First-principles data

Q: What does r2SCAN give for MnGe2 (space group I4/mcm, #140)?
A: The theoretical electronic band gap is 0.0 eV.

Q: What does HSE06 give for ilmenite-type LiNbO3 (space group R-3)?
A: The theoretical electronic band gap is 5.5 eV.
When LiNbO3 (trigonal, R3c) is measured, the band gap is 4.0 eV.

Q: What does r2SCAN give for YZrSn (space group Pnma)?
A: The theoretical electronic band gap is 0.0 eV.

Q: What does HSE06 give for CoRhTe2I2 (space group Cm, #8)?
A: The theoretical electronic band gap is 1.0 eV.

Q: What does r2SCAN give for Sr2Ge5N8 (space group P1, #1)?
A: The theoretical electronic band gap is 2.6 eV.

Task: estimate the HSE06 result for GeO2 (germanium oxide) (space group Pnma, #62).
Answer: theoretical electronic band gap 4.6 eV
In the lab, GeO2 (rutile, P42/mnm) shows a band gap of 4.68 eV.

Task: estimate the r2SCAN+D4 result for SbBrF2 (space group P21).
Answer: theoretical electronic band gap 3.8 eV

Q: What does an optimally tuned hybrid give for H30Si14C6O25 (space group P1, #1)?
A: The theoretical electronic band gap is 11.1 eV.